{"compound": "SrFeAs2O8", "space_group": "C2/m", "method": "r2SCAN+SOC", "m_orb(Fe) for M ∥ [−0.11 0.08 1] [μB]": 0.004, "m_orb(Fe) for M ∥ [−0.01 1 −0.05] [μB]": 0.003}
{"compound": "Y6RbC2Br12", "space_group": "P-1", "method": "DFT-HSE06", "computed bandgap [eV]": 1.0}
{"compound": "non-crystalline 70.1TiO2–19.5Bi2O3–10.4Ga2O3 (mol%)", "method": "DFT-r2SCAN", "remark": "a learned potential made the glass", "static relative permittivity": 29.664}
{"compound": "SrNb2O6", "space_group": "P21/c", "system": "F on O's site, site 4e at 0.25 0.14 0.37, in the growth that favours it most", "method": "r2SCAN with HSE06 band edges", "remark": "further charges may be stable", "E_form (E_F at midgap) [eV]": -1.51}
{"compound": "Ba8Rh2Ir", "space_group": "C2/m", "system": "193Ir Mössbauer spectrum", "method": "r2SCAN+rVV10", "Ir quadrupole splitting [mm/s]": -2.05, "zz component of the Ir electric-field-gradient tensor in its principal axis system [×10²¹ V/m²]": -13.1, "η_Q(Ir)": 0.26}
{"compound": "CmCl3", "space_group": "P63/m", "method": "r2SCAN+SOC", "MAE density [MJ/m³]": -1.51, "magnetocrystalline anisotropy (MCA) [meV per magnetic atom]": -0.95}
{"compound": "Zn2HgMg2Se5", "space_group": "I-4m2", "method": "r2SCAN+rVV10", "zz component of the Hg electric-field-gradient tensor in its principal axis system [×10²¹ V/m²]": -8.21, "η_Q(Hg)": 0.00}
{"compound": "C6H8N2O2", "space_group": "P21/c", "method": "r2SCAN+rVV10 shifted to the HSE06 gap", "Abbe number V_d": 7.4}
{"compound": "RhLa2Ba", "space_group": "R3m", "method": "DFT-r2SCAN", "resistivity–mean free path product along the worst axis [×10⁻¹⁶ Ω m²]": 70.5}
{"compound": "Ir2HfCa", "space_group": "P4/mmm", "method": "DFT-r2SCAN", "zz component of the Ir electric-field-gradient tensor in its principal axis system [×10²¹ V/m²]": 10.6, "η_Q(Ir)": 0.00, "abs(C_Q) for Ir [MHz]": 209, "highest NQR transition frequency for Ir [MHz]": 105}
{"compound": "MnTi6As2", "space_group": "P-62m", "method": "r2SCAN+SOC", "Mn orbital moment for magnetization along the c axis [μB]": 0.006, "Mn orbital magnetic moment (spin quantization axis along a) [μB]": 0.002}
{"compound": "Au (001)/Si-terminated RuSi (111) interface", "method": "r2SCAN+rVV10", "Young contact angle θ_Y [degrees]": 19}
{"compound": "MnGaAlSe4", "space_group": "I-4", "method": "r2SCAN+SOC", "m_orb(Mn) for M ∥ [0.03 0.21 1] [μB]": 0.013, "m_orb(Mn) for M ∥ [1 0.18 −0.02] [μB]": 0.011}
{"compound": "ZnLaGe", "space_group": "I4_1md", "method": "DFT-r2SCAN", "formation energy per atom [eV/atom]": -0.8}
{"compound": "chalcopyrite AgGaS2", "space_group": "I-42d", "system": "on the r2SCAN structure", "method": "G0W0@r2SCAN, plus r2SCAN's shift by spin-orbit coupling", "computed minimum direct band gap [eV]": 2.58, "observed": "band gap 2.67 eV"}
{"compound": "non-crystalline Sb29S38Se33", "method": "r2SCAN+rVV10", "high-frequency dielectric constant ε_∞": 7.68, "static relative permittivity": 16.5}
{"compound": "Bi2MnSr", "space_group": "I4/mmm", "method": "r2SCAN+SOC", "orbital moment μ_L of Mn with magnetisation parallel to [110] [μB]": 0.067}
{"compound": "Co2Nb2Ti3", "space_group": "C2/m", "method": "DFT-r2SCAN", "mean spins by Hirshfeld partitioning (Co) [μB]": 0.50}
{"compound": "Y4O4Te3", "space_group": "Amm2", "method": "r2SCAN shifted to the HSE06 gap", "589 nm refractive index": 2.86}
{"compound": "AuCu6Rh", "space_group": "P4/mmm", "method": "DFT-r2SCAN", "zz component of the Au electric-field-gradient tensor in its principal axis system [×10²¹ V/m²]": -0.87, "η_Q(Au)": 0.00, "abs(C_Q) for Au [MHz]": 11.5, "highest NQR transition frequency for Au [MHz]": 5.73}
{"compound": "monoclinic BiVO4 (010) on top of rhombohedral Bi2Te2S (0001)", "method": "r2SCAN+rVV10 with HSE06 band edges", "remark": "this method missed its lab check", "conduction band step from Bi2Te2S to BiVO4 [eV]": 0.65}
{"compound": "lithium calcium germanate", "space_group": "I-42m", "system": "vacant Ge site", "method": "DFT-HSE06", "remark": "further charges may be stable", "(0/2-) level relative to the valence band maximum [eV]": 3.20, "(0/2-) level's depth below the conduction band minimum [eV]": 2.97}
{"compound": "TlAlIrO6", "space_group": "P-31c", "system": "193Ir Mössbauer spectrum", "method": "DFT-r2SCAN", "Ir quadrupole splitting [mm/s]": 0.83, "zz component of the Ir electric-field-gradient tensor in its principal axis system [×10²¹ V/m²]": 5.39, "η_Q(Ir)": 0.16}
{"compound": "Zr3C", "space_group": "R-3m", "method": "DFT-r2SCAN", "Drude plasma frequency [eV]": 2.94, "rms Fermi velocity ⟨v_F²⟩^(1/2) [×10⁵ m/s]": 3.33, "ρ_0λ product [×10⁻¹⁶ Ω m²]": 19.6, "ħω_p,min [eV]": 2.70, "max. plasma freq. [eV]": 3.05, "figure of merit ρλ along the optimal transport axis [×10⁻¹⁶ Ω m²]": 18.4}